Computed values

Crystal; Symmetry; Case; Method; Remark; Activation energy of diffusion at a fixed vacancy concentration [eV]
Nb4N3; I4/mmm; Ta migration by the vacancy mechanism, on Nb's site, paired with a vacancy of Nb; optB86b-vdW on r²SCAN geometries; the same calculation in r2SCAN missed its lab check; 3.30
NbAl3; I4/mmm; Mo migration by the vacancy mechanism, starting from Mo on Al's site and a vacancy of Al, whose lowest pair has Mo moved to Nb's site; DFT-r2SCAN; "this method missed its lab check; an upper bound"; 0.75
hexagonal niobium nitride (NbN); P-6m2; Cd diffusion via vacancies, replacing niobium, with a niobium-site vacancy as its partner; optB86b-vdW on r²SCAN geometries; the same calculation in r2SCAN missed its lab check; 2.47
orthorhombic nickel silicide (Ni2Si); Pnma; Ir diffusion via vacancies, substitutional on the Ni site, paired with a Ni vacancy, b < a < c setting; DFT-r2SCAN; this method missed its lab check; 1.27
hexagonal niobium silicide (NbSi2); P6222; Ni diffusion via vacancies, replacing niobium, with a niobium-site vacancy as its partner; RPBE on r²SCAN geometries; "the same calculation in r2SCAN missed its lab check; an upper bound"; 4.19
orthorhombic titanium silicide (TiSi); Pnma; Cd diffusion via vacancies, on the Si site, paired with a V_Si, axes b < c < a; optB86b-vdW on r²SCAN geometries; "the same calculation in r2SCAN missed its lab check; an upper bound"; 2.84
orthorhombic zirconium silicide (ZrSi2); Cmcm; Os diffusion via vacancies, on Zr's site, paired with a Zr vacancy, axes c < a < b; PBEsol on r²SCAN geometries; "the same calculation in r2SCAN missed its lab check; an upper bound"; 3.53
IrAl; Pm-3m; Rh migration by the vacancy mechanism, on Al's site, paired with a vacancy of Al; DFT-r2SCAN; "this method missed its lab check; the ideal crystal is unstable in this method; may not be converged with the cell's size; an upper bound"; 2.46
RuTi; Pm-3m; In migration by the vacancy mechanism, on Ru's site, paired with a vacancy of Ru; optB86b-vdW on r²SCAN geometries; "the same calculation in r2SCAN missed its lab check; a structure wasn't relaxed in its final electronic state; an upper bound"; 3.89
cubic ruthenium silicide (RuSi); Pm-3m; Pd diffusion via vacancies, replacing silicon, with a silicon-site vacancy as its partner; PBEsol on r²SCAN geometries; "the same calculation in r2SCAN missed its lab check; may not be converged with the cell's size"; 3.35
orthorhombic nickel silicide (NiSi); Pnma; Os diffusion via vacancies, substitutional on the Ni site, paired with a Ni vacancy, b < a < c setting; PBEsol on r²SCAN geometries; the same calculation in r2SCAN missed its lab check; 2.96
cubic hafnium nitride (HfN); Fm-3m; Cr diffusion via vacancies, replacing hafnium, with a hafnium-site vacancy as its partner; PBEsol on r²SCAN geometries; the same calculation in r2SCAN missed its lab check; 3.23
hexagonal zirconium boride (ZrB2); P6/mmm; Li diffusion via vacancies, replacing zirconium, with a zirconium-site vacancy as its partner; RPBE on r²SCAN geometries; "the same calculation in r2SCAN missed its lab check; may not be converged with the cell's size; a lower, disordered structure isn't counted"; 4.77
tetragonal intermetallic Ru2Al3; I4/mmm; Ca diffusion via vacancies, replacing ruthenium, with a ruthenium-site vacancy as its partner; PBEsol on r²SCAN geometries; the same calculation in r2SCAN missed its lab check; 2.36
hexagonal hafnium boride (HfB2); P6/mmm; Rh diffusion via vacancies, replacing hafnium, with a hafnium-site vacancy as its partner; RPBE on r²SCAN geometries; "the same calculation in r2SCAN missed its lab check; may not be converged with the cell's size"; 4.31
OsAl; Pm-3m; W migration by the vacancy mechanism, on Al's site, paired with a vacancy of Al; RPBE on r²SCAN geometries; the same calculation in r2SCAN missed its lab check; 5.10